## KBa4B3N6 in Im-3m
r²SCAN results
EFG asymmetry parameter η at the B site: 0.00
magnitude of the B quadrupole coupling constant: 3.49 MHz
highest B NQR frequency: 1.74 MHz
electric field gradient (EFG) Vzz at nitrogen nuclei: -1.29 ×10²¹ V/m²
EFG asymmetry parameter η at the N site: 0.00
magnitude of the N quadrupole coupling constant: 0.637 MHz

## SrLaPSe in R3m
r2SCAN+rVV10 results
incompressibility: 59 GPa